Fe3Ge in Fm-3m, Ag substituting for Ge, 1 in 8 by PBEsol => energy of substitution 2.48 eV
Zn5S3Te2 in R3m, Cl substituting for S (site 3 of 3), 1 in 12 by r2SCAN => energy of substitution 1.48 eV
Pb₄Sn₂Se₅Te in P3m1, Na_Pb defect (site 1 of 4), 1 of 12 replaced by HSE06 (remark: doubtful: it includes the strain energy of another functional's geometry) => energy of substitution -0.65 eV
L12 TiPt₃, Si_Pt defect, 1 of 24 replaced by rev-vdW-DF2 => energy of substitution 1.71 eV
MgScPt in P31m, In_Mg defect, 1 of 9 replaced by HSE06 => energy of substitution -0.23 eV
Pt₅Ni₃Ge₇Si in Pm, As_Ge defect (site 7 of 7), 1 of 21 replaced by rev-vdW-DF2 (remark: doubtful: it includes the strain energy of another functional's geometry) => energy of substitution 0.37 eV
Sr₂Zn₄AlSn₃ in P-4m2, La_Sr defect, 1 of 8 replaced by r2SCAN => energy of substitution -0.43 eV
TaTe₄ in C2/c, Rh_Ta defect, 1 of 6 replaced by LDA (remark: doubtful: it includes the strain energy of another functional's geometry) => energy of substitution 1.95 eV
ε-In₂S₃, Cr_In defect, 1 of 12 replaced by HSE06 (remark: doubtful: it includes the strain energy of another functional's geometry) => energy of substitution -0.62 eV
HfTaV₂Ge₂ in P4mm, Zr_Hf defect, 1 of 4 replaced by HSE06 => energy of substitution -0.18 eV
ScNi₂Cu₄ in I4/mmm, Lu_Sc defect, 1 of 4 replaced by PBEsol => energy of substitution -0.09 eV
fergusonite LuNbO₄, Ca_Lu defect, 1 of 4 replaced by LDA (remark: doubtful: it includes the strain energy of another functional's geometry) => energy of substitution 3.90 eV
Ag₄HgGe₂S₇ in Cc, Cu_Ag defect (site 2 of 4), 1 of 8 replaced by WC => energy of substitution -0.31 eV
WNiP in P31m, S substituting for P (3-fold site), 1 in 9 by TM (remark: doubtful: it includes the strain energy of another functional's geometry) => energy of substitution 1.80 eV
HfRu₂Ge in Fm-3m, Pb_Ge defect, 1 of 8 replaced by PBEsol => energy of substitution 1.85 eV
Al2PAs in R3, Ge substituting for Al (site 3 of 4), 1 in 16 by MS-B86bl (remark: doubtful: it includes the strain energy of another functional's geometry) => energy of substitution 1.44 eV
rutile GeO2 in P42/mnm, Mg substituting for Ge, 1 in 8 by PET-OMat-S+D3(BJ) (machine-learned potential) => energy of substitution 1.67 eV
Mg₂SiO₄ in P-3m1, Sb_Si defect, 1 of 6 replaced by PET-OMat-S (machine-learned potential) => energy of substitution 6.32 eV
Zn2TiO4 in P4322, Ag substituting for Zn (6-fold site), 1 in 8 by MACE-MPA-0 (machine-learned potential) => energy of substitution 3.21 eV
β-Ti₃Au in Pm-3n, Fe_Ti defect, 1 of 24 replaced by AM05 (remark: doubtful: it includes the strain energy of another functional's geometry) => energy of substitution 0.49 eV
BeCdZn₂S₄ in R3m, P_S defect (next to 1 Be and 3 Zn), 1 of 16 replaced by PBEsol => energy of substitution 2.43 eV
ZrMo₂ReS₈ in Pmm2, Bi_Mo defect (site 2 of 2), 1 of 4 replaced by BEEF-vdW (remark: doubtful: it includes the strain energy of another functional's geometry) => energy of substitution 3.93 eV
V₃Cr₂ in I4/mmm, W_Cr defect, 1 of 10 replaced by HSE06 (remark: doubtful: it includes the strain energy of another functional's geometry) => energy of substitution -0.64 eV
Pd4Ga3Ge in R3, Li substituting for Ga, 1 in 12 by r2SCAN => energy of substitution -0.58 eV